Computed values

When a Ga vacancy with added 3 H near the interface of Al2O3 on As-terminated In0.5Ga0.5As(001) (5.4 Å into the In0.5Ga0.5As from interface 1, the upper As-terminated (001) face of In0.5Ga0.5As against Al2O3) is calculated with r2SCAN (remark: one site in one model; shallow levels aren't counted), the stable charge across the gap of In0.5Ga0.5As is 0.00 e.